Q: What does r2SCAN give for La2YMg5 [I4/mmm]?
A: The real part of the dielectric function at 633 nm is -5.0 and the imaginary permittivity ε″ at 633 nm is 20.

Q: What does r2SCAN give for Ca3Rh4Ga2 [C2/m]?
A: The mean Bader effective charge QB of Ca is 1.36 e, the mean Bader effective charge QB of Rh is -1.07 e and the mean Bader effective charge QB of Ga is 0.10 e.

Task: estimate the r2SCAN+U+rVV10 result for Pb2NiCl6 [P21/c].
Answer: computed band gap 3.29 eV

Q: What does r2SCAN give for CuZn4 [I4/m]?
A: The Drude plasma frequency is 9.08 eV, the Fermi-surface rms average of vF is 12.8 ×10⁵ m/s, the ρλ is 8.27 ×10⁻¹⁶ Ω m², the lowest free-carrier plasma energy is 9.02 eV, the maximum Drude plasma frequency is 9.11 eV and the ρλ along the most favorable axis is 8.23 ×10⁻¹⁶ Ω m².

Q: What does r2SCAN give for Na3Sc2PaS6 [C2/m]?
A: The total DOS at the Fermi energy calculated with SOC is 0.43 per eV per atom.

Q: What does r2SCAN give for CoCr2Se4 [C2/m]?
A: The bulk-to-shear modulus ratio is 1.62, the longitudinal wave speed cL is 4.53 km s⁻¹, the transverse sound velocity is 2.64 km s⁻¹, the average sound speed v_avg is 2.92 km s⁻¹, the TD is 326 K and the lower limit of lattice thermal conductivity is 0.77 W/mK.

Task: estimate the r2SCAN result for LaIr12B6 [R-3m].
Answer: ΔHf -0.34 eV atom⁻¹

Q: What does r2SCAN shifted to the HSE06 gap give for AcInTeO6 [P-31c]?
A: The zero-frequency electronic refractive index is 1.85, the high-frequency dielectric constant ε∞ is 3.41, the refractive index at a wavelength of 589 nm is 1.87, the birefringence Δn at long wavelengths is 0.024, the Δn(589 nm) is 0.025 and the Abbe coefficient is 46.

Q: What does r2SCAN give for MnPtCuZn [F-43m]?
A: The d ln M/d ln V is 0.39 and the bulk modulus is 151 GPa.

Task: estimate the r2SCAN result for CuAlGe [F-43m].
Answer: V/N 15.8 Å³/atom

Task: estimate the r2SCAN result for Sc3Rh3Ge2Si [P-62m].
Answer: V/N 16.1 Å³/atom

Q: What does r2SCAN+rVV10 give for KPbInCl4 [I4mm]?
A: The computed min. direct gap is 3.14 eV and the computed band gap including spin-orbit coupling is 2.33 eV.

Q: What does r2SCAN+U give for MnAsO2 [P-1]?
A: The ΔHf is -1.35 eV atom⁻¹.

Task: estimate the r2SCAN result for Er2ReB6 [Pbam].
Answer: imaginary part of the interband dielectric function at 3 eV 13 and imaginary part of the interband dielectric function at 5 eV 10

Q: What does r2SCAN give for YPt2Al5 [Immm]?
A: The imaginary part of the interband dielectric function at 3 eV is 13 and the imaginary part of the interband dielectric function at 5 eV is 7.3.

Q: What does r2SCAN give for Y3NiGa2Al3 [P-62m]?
A: The ΔHf is -0.74 eV atom⁻¹.

Task: estimate the r2SCAN result for Y2Ta4Al3C3 [C2/c].
Answer: carbon 2p occupation number per atom 3.2 and barycentre of the filled part of the C 2p band referenced to the Fermi energy -4.18 eV

Q: What does r2SCAN+rVV10 give for C2H6CdCl2N10 [P21/c]?
A: The electron effective mass at 12° from the normal to the ab plane is 3.4 m₀ and the electron effective mass along a direction 12° from [100] is 11 m₀.

Task: estimate the r2SCAN result for trititanium aluminide (Ti3Al) [I4/mmm].
Answer: Ti 3d projected DOS at the Fermi level (states/eV per Ti atom) 0.77 and Al 3p projected DOS at the Fermi level (states/eV per Al atom) 0.33

Task: estimate the r2SCAN result for Ni2RhSb [P4/mmm].
Answer: unscreened plasma energy of the conduction electrons 2.94 eV, minimum unscreened ħω_p over polarizations 2.43 eV, lowest volume plasmon energy Ep 16.49 eV, plasmonic figure of merit −ε′/ε″ at 633 nm 0.23, solar absorptance at zero transmittance 37 % and light transmittance τv of a 10 nm layer 17 %

Q: What does r2SCAN+SOC give for Ca(NH3)2Br2 [C2/m]?
A: The r2SCAN gap with SOC is 4.97 eV.

Task: estimate the r2SCAN result for LaMgNiGa2 [Imm2].
Answer: dNN(Ni–Ga) 2.36 angstrom, dNN(Mg–Ni) 2.54 angstrom and dNN(La–Ga) 3.21 angstrom

Q: What does r2SCAN give for BiMnIn2S6 [P-1]?
A: The energy separation to the next valence band of the same spin is 0.03 eV.

Task: estimate the r2SCAN result for MgTiNi [P4/nmm].
Answer: elastic stiffness constant C11 149 GPa, elastic stiffness constant C12 50.5 GPa, elastic stiffness constant C13 63.9 GPa, elastic stiffness constant C33 88.6 GPa, elastic stiffness constant C44 55.0 GPa and elastic stiffness constant C66 54.3 GPa

Q: What does r2SCAN give for AgMnPtO6 [C2/c]?
A: The Drude plasma frequency is 1.29 eV, the Fermi-surface rms average of vF is 1.20 ×10⁵ m/s, the ρλ is 39.2 ×10⁻¹⁶ Ω m², the lowest free-carrier plasma energy is 1.17 eV, the maximum Drude plasma frequency is 1.43 eV and the ρλ along the most favorable axis is 31.8 ×10⁻¹⁶ Ω m².

Task: estimate the r2SCAN result for CdIn2TiO6 [R3].
Answer: mean Bader effective charge QB of Cd 1.31 e, mean Bader effective charge QB of In 1.97 e, mean Bader effective charge QB of Ti 2.34 e and mean Bader effective charge QB of O -1.27 e

Task: estimate the r2SCAN result for Nb3Ru4Zn [I4/mmm].
Answer: unscreened plasma energy of the conduction electrons 3.11 eV, minimum unscreened ħω_p over polarizations 2.04 eV, lowest volume plasmon energy Ep 13.25 eV, solar absorptance at zero transmittance 41 %, light transmittance τv of a 10 nm layer 10 % and hyperbolic window width 0.00 eV

Q: What does r2SCAN+rVV10 give for C14H32CaN10O16 [P-1]?
A: The mean Bader atomic volume of calcium is 12.0 Å³, the mean Bader atomic volume of carbon is 6.5 Å³, the mean Bader atomic volume of oxygen is 17.8 Å³, the mean Bader atomic volume of nitrogen is 13.5 Å³ and the mean Bader atomic volume of hydrogen is 3.1 Å³.

Task: estimate the r2SCAN result for B2 silver(I) fluoride.
Answer: lightness (L*) 46, colour parameter a* 1, b* (CIELAB color) -1 and CIELAB chroma C* 2

Task: estimate the r2SCAN result for SrAgAuIn [R3m].
Answer: reflectivity (450 nm) 42 %, reflectivity (550 nm) 65 %, reflectivity (633 nm) 71 % and reflectivity (650 nm) 72 %

Task: estimate the r2SCAN result for CaLaMg2Co [P4/mmm].
Answer: bulk modulus K 36 GPa

Q: What does r2SCAN give for Ba2NdSbO6 [Fm-3m]?
A: The ΔHf is -2.85 eV atom⁻¹.